1. pyrochlore Ru2Er2O7: DFT (r2SCAN) Weiss constant θ without 4f-electron moments -425 K
2. HgCu2SiSeS3 (space group Cm): DFT (r2SCAN) E(VB) − E(VB−1) 0.00 eV
3. Na3CrSiO7C (space group P21/m): hybrid DFT (HSE06) calculated E_g (direct) 4.98 eV
4. MgNi2P (space group Pnma): DFT (r2SCAN) shear modulus 68.2 GPa, Young's modulus 178 GPa, Poisson's ratio 0.30, mass density 5.71 g/cm^3, K 147 GPa, universal elastic anisotropy index 0.30